With ωB97M-V//PBE0-D3(BJ), we obtain for the gas-phase reaction HfF(NMe2)3 → HfF(NMe2)2 + NMe2 (remark: not checked against measurements) a bond dissociation enthalpy at 298 K of 391.6 kJ/mol, a Gibbs energy of reaction at 298 K and 1 bar of 334 kJ/mol, a Gibbs energy of reaction at 500 K and 1 bar of 295 kJ/mol and a Gibbs energy of reaction at 700 K and 1 bar of 256 kJ/mol.
With r2SCAN, we obtain for an In atom (with a share of the trapped electrons; neighbours O at 2.10, 2.17 and 2.28 Å; nearest metal Ga at 2.66 Å; 1.72 Å from the defect) at an O vacancy holding one H (charge -1; as H on metal; the missing O was bonded to 1 In, 2 Ga and 1 Zn; nearest metals Ga at 1.3 Å, In at 1.7 Å, Zn at 2.7 Å, Ga at 3.1 Å and Zn at 3.3 Å) in amorphous phase of In-Ga-Zn-O with 2:1:3 cation stoichiometry (remark: such values missed their lab check, which had only other elements; a learned potential made the glass; metals trap two of the electrons, and in HSE06 such forms are almost never as stable as charge +1; the sign means little, as η is near 1) a quadrupole coupling C_Q of ¹¹⁵In of -312 MHz and a field-gradient asymmetry η of 0.95.
With PBEsol + non-self-consistent spin-orbit coupling on rescaled r2SCAN geometries, we obtain for a freestanding 1.11-nm-thick (0001)-oriented thin film of hexagonal molybdenum monophosphide (space group P-6m2, #187) (7-atomic-layer slab, Mo termination on both surfaces, ordered O overlayer adsorbed on the upper one at a coverage of 5.5 atoms/nm²) a density of states at the Fermi level (per atom of the conductor) of 0.777 states/(eV atom).
Calculations on a Cl atom (in Cl3Hf; bonded to Hf, and to Ru of the surface) of reacted HfCl4 (split into Cl3Hf (on Al and Ru) and Cl (on Al and Ru)) on bare (110) face of RuAl (surface coverage 1.00 nm⁻²) with r2SCAN ΔSCF on r2SCAN+rVV10 geometries (remark: not checked against measurements; other products may be lower) yield a core-level Cl 2p3/2 binding-energy shift (relative to Cl bonded to Hf in gaseous HfCl4, after adding the adsorbate-free surface's work function) of -2.48 eV, an initial-state part of the Cl 2p3/2 shift (relative to Cl bonded to Hf in gaseous HfCl4, after adding the adsorbate-free surface's work function) of 0.07 eV and a final-state (screening) part of the Cl 2p3/2 shift (relative to Cl bonded to Hf in gaseous HfCl4, after adding the adsorbate-free surface's work function) of -2.55 eV.
With transition-state theory on rev-vdW-DF2//r2SCAN+rVV10, we obtain for MoCl5 adsorbed on a full inhibitor layer of butyl(dimethylamino)dimethylsilane (bound by SiMe2(nBu)(NMe2) → SiC8H20N* + ½ H2; 2.0 per nm²) on bare W(110) (1.48 nm² cell, gas at 10 Pa) (remark: not checked against measurements; its electronic state is in doubt; the inhibitors move aside, over an unknown barrier; with estimated vibrations) a log10 of the equilibrium fractional coverage by the intact molecule, ignoring reactions (400 °C) of 0.0.
With HISS, we obtain for the point defect W_Si in 4H-carborundum (space group P6_3mc, #186) (quasi-cubic Si site, spin moment 1 μB in charge state +1 and 2 μB in charge state 0) (remark: such barriers missed their lab check, and real ones can be far lower) a classical capture barrier from the configuration-coordinate curves (electron capture at charge +1) of 1.82 eV, a Marcus capture barrier (electron capture at charge +1) of 1.40 eV and a Marcus capture barrier (hole capture at charge 0) of 1.58 eV.
Calculations on a two-atom system of uncharged Kr and In in free space (lowest electronic state found, unrestricted calculation) with scalar-relativistic r2SCAN yield a net number of unpaired spins (0.3 Å apart) of 3, a net number of unpaired spins (0.35 Å apart) of 1, a net number of unpaired spins (0.4 Å apart) of 1, a net number of unpaired spins (0.45 Å apart) of 3, a net number of unpaired spins (0.5 Å apart) of 3 and a net number of unpaired spins (0.6 Å apart) of 3.
With r2SCAN+rVV10//rev-vdW-DF2, we obtain for the decomposition of chemisorbed or physisorbed CH3N(CH3)CHCH(CH3)O to surface-bound CH3CHCHN(CH3)CH3 and O on Ni/Si-terminated NiSi(111) (remark: the same calculation in rev-vdW-DF2 missed its lab check) an activation barrier from the adsorbed reactant of 1.07 eV.
With r2SCAN, we obtain for an O atom (bonded to 3 In and 1 Zn; 2.72 Å from the defect) at an O vacancy (charge 0; the missing O was bonded to 1 In, 2 Ga and 1 Zn; nearest metals Ga at 1.6 Å, In at 2.1 Å, Ga at 2.2 Å, Zn at 2.5 Å and Ga at 2.9 Å) in amorphous InGaZnO4 of low density (4.75 g/cm³) (remark: such values missed their lab check; a learned potential made the glass) a quadrupole coupling C_Q of ¹⁷O of 1.80 MHz and a field-gradient asymmetry η of 0.68.
Calculations on a C atom (in C3H8HfN; bonded to 3 H and N) of the adsorbed product of the step O-H* + (O)2Hf(NEtMe)2* → (O)3Hf(NEtMe)* + HNEtMe (earlier: Hf(NEtMe)4 binds at O-H and loses NEtMe as HNEtMe, then the grafted group loses NEtMe as HNEtMe to another O-H) on amorphous SiO2 with 4.1 OH groups/nm² (surface coverage 0.69 nm⁻²) with PBEsol ΔSCF on r2SCAN+rVV10 geometries (remark: not checked against measurements; one small patch, and a learned potential made the glass; the surface is metastable, as it has a lower form; the product may have lower forms) yield a core-level C 1s binding-energy shift (relative to C bonded to 3 H and N in gaseous Hf(NEtMe)4) of 0.57 eV.
Calculations on the intermediate in the aqueous cleavage of the Ge-Ge bond of GeH2(GeH3)-GeH3 (a cluster model of germanium) by HO2⁻ (keeping its O-O bond) (3 further explicit waters, etchant at 1 mol/L, direct path with no adduct; at this point: with the bond broken and a new group on the center) with ωB97M-V/SMD//B3LYP-D4 yield an intrinsic atomic orbital charge on the central Ge of 0.68 e, an intrinsic atomic orbital charge on the leaving Ge of -0.37 e and a Ge-O Wiberg bond order (new bond) of 0.66.
Calculations on the reaction MoCl5 → MoCl5* (in which the surface's Si-Si bond parts) on H/Si(100)-(2×1) at one H per dimer atom (in-plane cell area 1.18 nm², pressure of the gas 10 Pa) with transition-state theory on rev-vdW-DF2//r2SCAN+rVV10 (remark: this method missed its lab check on sticking probabilities; a spin crossing wasn't calculated; a structure isn't fully relaxed; other bonds change too; with estimated vibrations) yield a log10 of the rate constant of the reaction from the adsorbed state in s⁻¹ (250 °C) of 2.2.